Task: estimate the DFT (PBE) result for manganese (#225) (remark: doubtful: it includes the strain energy of another functional's geometry).
Answer: energy relative to the P4132 structure 32.94 meV/atom